Computed values

r²SCAN+rVV10 run on Si(110) with a monolayer of H (one on each outermost Si atom), etch step (*Si)(*SiH)2SiH + CF3(g) → (*Si)(*SiH)2Si• + CHF3(g) (CF3• taking H), 1.25 nm² supercell (remark: so low a frequency is only rough) finished: lower limit on the imaginary-mode frequency ν_i at the saddle point = 170 cm⁻¹